According to r²SCAN+rVV10, monoclinic cupric fluoborate [C2/m, No. 12] has a rms displacement along one axis at 0 K (Cu) of 0.053 Å, a rms displacement along one axis at 0 K (B) of 0.062 Å and a rms displacement along one axis at 0 K (F) of 0.071 Å.
At the DFT (r2SCAN) level, orthorhombic platinum(IV) fluoride [Fdd2, No. 43] shows a rms displacement along one axis at 0 K (Pt) of 0.030 Å and a rms displacement along one axis at 0 K (F) of 0.063 Å.
At the DFT (r2SCAN) level, orthorhombic Al₄GeS₇ [Pmn2₁, No. 31] shows a rms displacement along one axis at 0 K (Al) of 0.054 Å, a rms displacement along one axis at 0 K (Ge) of 0.050 Å and a rms displacement along one axis at 0 K (S) of 0.061 Å.
According to r²SCAN+rVV10, monoclinic Ga₂Te₂Se [Cc, No. 9] has a rms displacement along one axis at 0 K (Ga) of 0.046 Å, a rms displacement along one axis at 0 K (Te) of 0.043 Å and a rms displacement along one axis at 0 K (Se) of 0.044 Å.
According to DFT (r2SCAN), gittinsite (CaZrSi₂O₇) has a rms displacement along one axis at 0 K (Ca) of 0.052 Å, a rms displacement along one axis at 0 K (Zr) of 0.033 Å, a rms displacement along one axis at 0 K (Si) of 0.040 Å and a rms displacement along one axis at 0 K (O) of 0.057 Å.
According to r²SCAN+rVV10, chalcopyrite lithium selenoindate has a rms displacement along one axis at 0 K (Li) of 0.093 Å, a rms displacement along one axis at 0 K (In) of 0.043 Å and a rms displacement along one axis at 0 K (Se) of 0.048 Å.
At the DFT (r2SCAN) level, trigonal BaTiIrO₆ [P312, No. 149] shows a rms displacement along one axis at 0 K (Ba) of 0.040 Å, a rms displacement along one axis at 0 K (Ti) of 0.045 Å, a rms displacement along one axis at 0 K (Ir) of 0.030 Å and a rms displacement along one axis at 0 K (O) of 0.059 Å.
According to DFT (r2SCAN), trigonal SrTiTeO₆ [P312, No. 149] has a rms displacement along one axis at 0 K (Sr) of 0.042 Å, a rms displacement along one axis at 0 K (Ti) of 0.041 Å, a rms displacement along one axis at 0 K (Te) of 0.031 Å and a rms displacement along one axis at 0 K (O) of 0.056 Å.
At the r²SCAN+rVV10 level, rhombohedral MgCd₄Se₅ [R3m, No. 160] shows a rms displacement along one axis at 0 K (Mg) of 0.062 Å, a rms displacement along one axis at 0 K (Cd) of 0.048 Å and a rms displacement along one axis at 0 K (Se) of 0.047 Å.
At the r²SCAN+U level, trigonal MnScInF₆ [P312, No. 149] shows a rms displacement along one axis at 0 K (Mn) of 0.053 Å, a rms displacement along one axis at 0 K (Sc) of 0.051 Å, a rms displacement along one axis at 0 K (In) of 0.059 Å and a rms displacement along one axis at 0 K (F) of 0.077 Å.
According to DFT (r2SCAN), Cu2SnS3 [Cc] has a rms displacement along one axis at 0 K (Cu) of 0.054 Å, a rms displacement along one axis at 0 K (Sn) of 0.039 Å and a rms displacement along one axis at 0 K (S) of 0.051 Å.
At the r²SCAN+rVV10 level, orthorhombic Sr₂GaSbSe₅ [Cmc2₁, No. 36] shows a rms displacement along one axis at 0 K (Sr) of 0.047 Å, a rms displacement along one axis at 0 K (Ga) of 0.044 Å, a rms displacement along one axis at 0 K (Sb) of 0.041 Å and a rms displacement along one axis at 0 K (Se) of 0.045 Å.
According to r²SCAN+U, triclinic MnV(PO₄)₂F₂ [P1̄, No. 2] has a rms displacement along one axis at 0 K (Mn) of 0.040 Å, a rms displacement along one axis at 0 K (V) of 0.039 Å, a rms displacement along one axis at 0 K (P) of 0.040 Å, a rms displacement along one axis at 0 K (O) of 0.058 Å and a rms displacement along one axis at 0 K (F) of 0.062 Å.
According to DFT (r2SCAN), monoclinic Rb₂CuV₂O₄(PO₄)₂ [P2₁/c, No. 14] has a rms displacement along one axis at 0 K (Rb) of 0.055 Å, a rms displacement along one axis at 0 K (Cu) of 0.043 Å, a rms displacement along one axis at 0 K (V) of 0.043 Å, a rms displacement along one axis at 0 K (P) of 0.041 Å and a rms displacement along one axis at 0 K (O) of 0.064 Å.
At the r²SCAN+rVV10 level, orthorhombic Ba₂LaMnSe₅ [Cmc2₁, No. 36] shows a rms displacement along one axis at 0 K (Ba) of 0.041 Å, a rms displacement along one axis at 0 K (La) of 0.039 Å, a rms displacement along one axis at 0 K (Mn) of 0.051 Å and a rms displacement along one axis at 0 K (Se) of 0.048 Å.
At the DFT (r2SCAN) level, monoclinic Cu₂InAlSe₂S₂ [C2, No. 5] shows a rms displacement along one axis at 0 K (Cu) of 0.055 Å, a rms displacement along one axis at 0 K (In) of 0.041 Å, a rms displacement along one axis at 0 K (Al) of 0.052 Å, a rms displacement along one axis at 0 K (Se) of 0.042 Å and a rms displacement along one axis at 0 K (S) of 0.051 Å.